Calculated properties

C3 N3 P2 Ti8 [P-3m1] was studied in SOGGA, where its C33 equals 444.0 GPa, its C44 equals 208.4 GPa and its Poisson's ratio (Hill) equals 0.226.

Within PBEsol, TaNb2Mn3 [P4/mmm] is found to have a C33 of 476.7 GPa, a C44 of 73.65 GPa, a Poisson's ratio (Hill) of 0.315, a longitudinal wave velocity of the polycrystalline aggregate of 6.020 km/s, a polycrystalline transverse sound velocity of 3.127 km/s and a ΘD (elastic) of 433.6 K.